Computed values

Q: What does r2SCAN meta-GGA give for Ac3Al4Sn2 in C2/m?
A: The shortest Al–Al distance is 2.52 Å, the shortest Al–Sn distance is 2.68 Å and the shortest Ac–Al distance is 3.47 Å.

Q: What does r2SCAN+U+rVV10 give for Cs2LiTiCl6 in Immm?
A: The shortest Ti–Cl distance is 2.44 Å, the shortest Li–Cl distance is 2.59 Å and the shortest Cs–Cl distance is 3.56 Å.

Q: What does r2SCAN meta-GGA give for MnFe3 in Imm2?
A: The shortest Fe–Fe distance is 2.49 Å and the shortest Mn–Mn distance is 2.49 Å.

Q: What does r2SCAN meta-GGA give for AgP3O9 in C222_1?
A: The shortest P–O distance is 1.48 Å and the shortest Ag–O distance is 2.16 Å.

Q: What does r2SCAN meta-GGA give for La2CuAs3O in Pnma?
A: The shortest La–O distance is 2.37 Å, the shortest Cu–As distance is 2.49 Å, the shortest As–As distance is 2.57 Å and the shortest La–As distance is 3.10 Å.

Q: What does r2SCAN meta-GGA give for Rh5Ir3 in P4/mmm?
A: The shortest Rh–Ir distance is 2.68 Å and the shortest Rh–Rh distance is 2.70 Å.

Task: estimate the r2SCAN+rVV10 result for Na5TlBr6 in C2/m.
Answer: shortest Na–Br distance 2.85 Å and shortest Tl–Br distance 3.20 Å

Task: estimate the r2SCAN meta-GGA result for Pb2(CO3)(S2O3) in Pnma.
Answer: shortest C–O distance 1.28 Å, shortest S–O distance 1.47 Å, shortest S–S distance 2.03 Å and shortest Pb–O distance 2.42 Å

Task: estimate the r2SCAN+rVV10 result for Ba3CaP2Br2 in Cm.
Answer: shortest Ca–P distance 2.89 Å, shortest Ba–P distance 3.12 Å, shortest Ba–Br distance 3.38 Å and shortest Ca–Br distance 3.38 Å

Q: What does r2SCAN meta-GGA give for MgCu2Zn in Fm-3m?
A: The shortest Cu–Zn distance is 2.60 Å and the shortest Mg–Cu distance is 2.60 Å.

Q: What does r2SCAN meta-GGA give for LaAgZn3 in P6_3/mmc?
A: The shortest Zn–Zn distance is 2.61 Å, the shortest Ag–Zn distance is 2.62 Å and the shortest La–Zn distance is 3.20 Å.

Task: estimate the r2SCAN meta-GGA result for Y7Co4InGe12 in P4/m.
Answer: shortest Co–Ge distance 2.31 Å, shortest Y–Ge distance 2.94 Å and shortest In–Ge distance 2.98 Å

Task: estimate the r2SCAN+rVV10 result for Rb3ErSc2S6 in C2/m.
Answer: shortest Sc–S distance 2.63 Å, shortest Er–S distance 2.71 Å and shortest Rb–S distance 3.22 Å

Task: estimate the r2SCAN meta-GGA result for AgAu5 in Amm2.
Answer: shortest Ag–Ag distance 2.88 Å and shortest Au–Au distance 2.88 Å

Q: What does r2SCAN meta-GGA give for Nb4GaAl in P4/mcc?
A: The shortest Al–Al distance is 2.60 Å, the shortest Ga–Ga distance is 2.60 Å and the shortest Nb–Ga distance is 2.70 Å.

Q: What does r2SCAN meta-GGA give for La5Ni2Pd5 in C2/m?
A: The shortest Ni–Pd distance is 2.55 Å, the shortest Pd–Pd distance is 2.85 Å, the shortest La–Pd distance is 2.95 Å and the shortest La–Ni distance is 2.98 Å.